Calculated properties

We ran r2SCAN+rVV10 on Gd2AlSiI2 (P3m1) and found that its mean atoms-in-molecules (AIM) charge on Gd is 1.52 e, its mean atoms-in-molecules (AIM) charge on Al is 0.91 e, its mean atoms-in-molecules (AIM) charge on Si is -2.60 e and its mean atoms-in-molecules (AIM) charge on I is -0.68 e.
When monoclinic AuAg3Ba4 (Pm, no. 6) is calculated with r2SCAN, the mean atoms-in-molecules (AIM) charge on Ba is 1.12 e, the mean atoms-in-molecules (AIM) charge on Ag is -1.04 e and the mean atoms-in-molecules (AIM) charge on Au is -1.34 e.
When cubic Fe5CuO8 (F-43m, no. 216) is calculated with r2SCAN+U, the mean atoms-in-molecules (AIM) charge on Cu is 0.94 e, the mean atoms-in-molecules (AIM) charge on Fe is 1.86 e and the mean atoms-in-molecules (AIM) charge on O is -1.28 e.
When orthorhombic Cr2O3F (Imma, no. 74) is calculated with r2SCAN+U, the mean atoms-in-molecules (AIM) charge on Cr is 2.02 e, the mean atoms-in-molecules (AIM) charge on O is -1.10 e and the mean atoms-in-molecules (AIM) charge on F is -0.73 e.